Simulation summary

Formula	Symmetry	System	Theory	Plasma frequency ω<sub>p</sub> of the free electrons [eV]
Sr<sub>2</sub>Ca<sub>2</sub>Hg	No. 139	-	r²SCAN, from the optical spectrum	3.72
Y<sub>4</sub>PtZn<sub>3</sub>	No. 229	-	r²SCAN, from the optical spectrum	3.54
SrNiCuSi	No. 160	-	r²SCAN, from the optical spectrum	5.04
CaCdIn<sub>6</sub>	No. 225	wavelength: 633, thickness: 10	PBEsol, from the optical spectrum	7.50